Calculated properties

- Ca2Au3InAl4 (P-4m2): r2SCAN electric field gradient V_zz at Ca 1.51 ×10²¹ V/m², electric field gradient asymmetry η at the calcium nucleus 0.14, Ca NQCC (absolute value) 1.49 MHz, highest Ca NQR frequency 0.319 MHz, electric field gradient V_zz at In -10.0 ×10²¹ V/m², electric field gradient asymmetry η at the indium nucleus 0.00
- monoclinic Y4AsP2S (#10): r2SCAN mean energy of the filled phosphorus 3p states measured from the Fermi level -3.15 eV, S 3p PDOS per atom integrated over occupied states 4.7, mean energy of the filled sulfur 3p states measured from the Fermi level -4.89 eV
- monoclinic Au6Cu2Pt (#12): r2SCAN V/N 16.0 Å³ per atom
- BaPuBr4 (C2/c): r²SCAN+rVV10 energy above the hull (EAH) 0.0 meV atom⁻¹, crystal binding energy relative to isolated atoms 4.19 eV/atom, mass density 5.93 g cm⁻³, ΔH_f (incl. SOC) -2.166 eV/atom